DFT results

Crystal	Symmetry	Method	Result
monoclinic Rb(HF)F·H$_2$O	P2$_1$	DD-r2SCANH with spin-orbit coupling	DD-r²SCANH E$_g$(min. direct) − E$_g$(fundamental) 0.00 eV
hexagonal BCaLiO$_3$	P$\bar{6}$	DFT (r2SCAN)	formation enthalpy -2.83 eV per atom